{"formula": "chlorine interstitial in the subsurface region of IrSi(011) (Si-terminated)", "case": "lattice setting b < a < c, 1.3 × 10¹⁴ Cl atoms/cm², most stable site at depth 2.15–4.3 Å", "xc": "rev-vdW-DF2", "remark": "a whole plane shifted sideways, so it may depend on the slab's size; metastable, as a structure with a displaced host atom lies lower", "signed vertical distance of Cl above the clean slab's top atoms [angstrom]": -4.07, "shortest Cl–Si distance [angstrom]": 2.18, "shortest Cl–Ir distance [angstrom]": 2.26, "q_Bader(Cl) [e]": -0.59}